Calculated properties

Within DFT-HSE06, Pb3AsClBr2 (P4/mmm) is found to have a calculated E$_g$ of 0.00 eV. Within DFT-PBEsol, CaLaN (P4/nmm, no. 129) is found to have an atomic volume of 26.0 Å³ per atom. Within PET-MAD-S 1.6 (machine-learned potential), ordered AlAs$_{0.8}$Sb$_{0.2}$ (I-4, no. 82) (+0.75% [001] uniaxial strain) is found to have an elastic strain energy of 0.317 meV atom⁻¹ and a uniaxial stress (tension positive) of 0.532 GPa. Zr6MnSn2 (P-62m) was studied in DFT-HSE06, where its density of states within about 0.2 eV of the Fermi energy equals 0.814 states/eV per atom.